Simulation summary

DFT-r2SCAN predicts that substitutional Bi on the W site (next to 5 S and 1 Te) in a sheet of W2S3Te (sublattice concentration 1/12) (remark: doubtful) has an electron affinity (EA) of 5.4 eV. MACE-MPA-0 (machine-learned potential) predicts that Be4Sn4P4BiSb3 (P1) has a volume of 24 A^3/atom. DFT-r2SCAN gives MnCrFe2 (Immm) (remark: doubtful) a volume of 12 A^3/atom. DFT-r2SCAN predicts that a neutral Pt antisite on the In site in InPt4P (P4/mmm) (simulation box of 24 atoms) has an average outward displacement of the defect's nearest neighbors of -0.045 Å and a max. displacement of host atoms of 0.045 Å. PET-OMat-S (machine-learned potential) predicts that substitutional Cu on the Ni site in Ni3NbSe4 (P-43m) (sublattice concentration 1/12) has a substitutional energy of -0.1 eV. HISS+SOC gives the LuLiSTe(11-20) surface (P3m1) (12.2 Å thick film) a calculated band gap of 2.9 eV. MS2 gives Sb substituting for Si in Al2SiO5 (Pnnm) (1 in 4) (remark: doubtful: differences from other cells or methods may come from unequal k-meshes, smearings or other settings) a maximum atom-resolved spin moment of 0.201 μ_B. DFT-r2SCAN gives substitutional B on the C site in SnSi4CGe4 (I-4m2) (sublattice concentration 1/5) a mean density of states in a window of roughly ±0.4 eV centred on E_F of 0.119 states/eV per atom. HISS predicts that a neutral Sb-site vacancy (site 1 of 3) in Ga3In4Sb7 (R3) (simulation box of 28 atoms) has a maximum atom-resolved spin moment of 0.113 μ_B. DFT-PBEsol gives iron monostannide (Cmmm) an a-axis length of 5.205 Å, a unit-cell parameter b of 9.020 Å, a c-axis length of 4.373 Å, a mass per unit volume of 8.470 g/cm3, an average nearest-neighbor distance ⟨d_NN⟩ of 2.620 Å and an average distance from Fe to its 10 nearest neighbors of 2.623 Å. HSE12s gives the PtTa(101) surface (P4/mmm) (13.8 Å thick film) (remark: doubtful: it includes the strain energy of another functional's geometry) a surface formation energy of 2.5 J m-2. r2SCAN+D3(BJ) predicts that a sheet of LaH2Cl (R-3m) (3 layers) has a m_h* (harmonic average over directions) of 0.346 mₑ.